We ran r²SCAN+U+rVV10 on the (010) surface of Cu3TiO4 (P2/m) (remark: may be polar) and found that its E_surf is 1.15 J m⁻².